DFT results

- hexagonal Ti2ScB6 (P6/mmm): r2SCAN heat of formation -1.05 eV per atom
- Hf7O10F8 (P2/m): HSE06 heat of formation -3.72 eV per atom
- tetragonal zirconium silicon telluride (P4/nmm): PBE heat of formation -0.81 eV per atom
- Lu3H2Br4 (P-3m1): r2SCAN+rVV10 heat of formation -1.46 eV per atom